First-principles data

We ran SOGGA on ordered Sc0.5Al0.5N (P4/nmm) (external pressure of 3 GPa) and found that its lowest zone-center optical phonon frequency (negative if imaginary) is 196.4 cm-1.
When intermetallic V5Au (Cmmm) is calculated with r2SCAN, the N(E) within ~0.2 eV of E_F is 0.867 states/eV per atom.